Computed values

VRuRhZn(110) surface (space group F-43m), 4.2 Å thick film; r2SCAN+SOC (remark: doubtful); DOS within ~0.2 eV of E_F: 0.656 states/eV per atom
NiRh2Al3 (space group P-3m1), neutral Al vacancy (8-fold site), 36-atom cell; DFT (PBEsol); DOS within ~0.4 eV of E_F: 0.493 states/eV per atom
A15 Ta3Au, point defect Zn_Au, site fraction 1/8; DFT (PBEsol); substitution energy: 0.27 eV
strontium orthostannate (space group Cmce), point defect Sc_Sn, with 16.7% scandium; r2SCAN+D3(BJ)-ATM; net spin magnetisation per cell: 0.999 μB; maximum local spin moment: 0.237 μB